First-principles data

The etch step (*Si)(*SiH)Si(OH)2 + H2O(g) + H2O(g) → (*SiH)Si(OH)3 + *SiH + H2O(g) (H2O breaking the Si-Si back bond, with a second H2O as the proton's relay; once the site has reacted with 1 H2O) on Si(110), with one H on each top Si atom (1.25 nm² cell) was studied in r2SCAN+rVV10 (remark: the relay never takes the proton; the saddle covers only a later part of the step), where its lower bound on the imaginary frequency of the transition state equals 843 1/cm. The reaction O-GaMe2* + OH → O-GaMe(CH2)* + H2O (hydrogen abstraction by a radical; following O-H* + GaMe3 → O-GaMe2* + CH4; the grafted Ga is bonded to one O and one OH of the surface) on hydroxylated α-cristobalite SiO2(101) (single silanols, 4.9 OH/nm²) (periodic cell with a 1.63 nm² cross section) was studied in r2SCAN+rVV10 (remark: the saddle may be that of another motion; so low a frequency is only rough), where its lower bound on the imaginary frequency of the transition state equals 53 1/cm.